First-principles data

Formula & System & Functional & Remark & Frequency of the a-polarised soft phonon [cm⁻¹] & Soft TO mode frequency for E ∥ b [cm⁻¹] & Soft-mode frequency ω_s in the c direction [cm⁻¹] & Fraction of the a-axis ionic permittivity due to the soft mode & b-axis soft-mode contribution normalized to the b-axis ionic dielectric constant & Ratio of the soft-mode dielectric strength to the ionic permittivity along c \\
\hline
periodic stack of TiO2 and GeO2 (001) layers sharing one rutile lattice & space group P-421m, 2 cation layers alternating with 2, stress-free, rutile prototype axes with b ≥ a & GGA-PBEsol & the same calculation in r2SCAN+rVV10 missed its lab check; undoped rutile TiO2 comes out much too soft & 45 & 45 & 346 & 0.93 & 0.93 & 0.99 \\